Computed values

compound; symmetry; system; theory; remark; surface energy [J/m²]
MoZn4In8Sn3Sb15Te; Pm; (10-1) surface; r²SCAN+rVV10; -; 0.6
CsNbN2 (101); #122; -; DFT-r2SCAN; may be polar; 1.2
(COS)(CO2)7; P21; (102) surface; r²SCAN+rVV10; -; 0.1
CrB-type niobium monoboride (131); #63; -; DFT-r2SCAN; -; 3.3
dilithium imide (100); #62; -; DFT-r2SCAN; -; 0.4
Ga3Zr8Si5Te8 (001); #115; -; DFT-r2SCAN; -; 0.1
LiPa3O8 (213); #139; -; DFT-r2SCAN; -; 0.9
Mn5Si3-type Zr5Si3 (10-10); -; -; DFT-r2SCAN; -; 2.2
Hf2Sb (111); #129; -; DFT-PBEsol; -; 1.4
TbYPt6 (111); #225; -; r²SCAN+rVV10; -; 2.1
GdB2; P6/mmm; (11-21) surface; DFT-r2SCAN; -; 1.6
Ti4AgGa7Al4 (010); #47; -; DFT-r2SCAN; -; 1.6
ZrAg3 (301); #139; -; DFT-r2SCAN; -; 1.4
copper(II) selenate (001); #2; -; DFT-r2SCAN; -; 0.1
Ta2Ir5Pd (112); #123; -; DFT-r2SCAN; -; 2.7
BaLa2ZnO5; I4/mcm; (213) surface; DFT-r2SCAN; -; 1.0